First-principles data

crystal	space group	functional	magnetocrystalline anisotropy constant [MJ/m³]	MCA energy [meV per magnetic atom]	anisotropy field [T]	κ (magnetic hardness)	theoretical maximum energy product [kJ/m³]
Pt3Pd3Ni2	Immm, No. 71	r²SCAN with spin–orbit coupling	0.76	0.27	4.6	2.37	34